Calculated properties

crystal, space group, method, result
UGe3S6, P21/m, r2SCAN+rVV10, formation energy relative to the convex hull 65 meV per atom; crystal binding energy relative to isolated atoms 4.38 eV/atom; crystal density 4.66 g/cm^3
Ba2AuZn6Ga, C2/m, r2SCAN, barium electric field gradient (V_zz) -6.62 ×10²¹ V/m²; quadrupole asymmetry parameter for barium 0.37; abs(C_Q) for Ba 37.8 MHz; highest-frequency Ba NQR line 19.3 MHz; gallium electric field gradient (V_zz) 1.80 ×10²¹ V/m²; quadrupole asymmetry parameter for gallium 0.94
Rh2Pt2Cu, C2/m, r2SCAN, elastic tensor component C46 4.5 GPa
Mg4Pd2AgAu, R-3m, r2SCAN, width of the hyperbolic region 0.00 eV; mean imaginary part of the interband dielectric function from 800 to 2500 nm 18